Ge3Si [R3m], -2.4% biaxial strain in the (11-20) plane by SevenNet-0 (machine-learned potential) -> volume 22.1 A^3/atom
Br2 Ca2 Cu1 O2, 2D sheet by r2SCAN -> vacuum work function 5.57 eV
SiAs2O7 [P63/m], on the lattice of SiP2O7 by HSE06@PBE -> calculated smallest valence-to-conduction band gap at the same k-point 5.476 eV
Al3 Fe1 O8 Sr2 [P2_1] by PBE+U -> net magnetization 0.36 μB/atom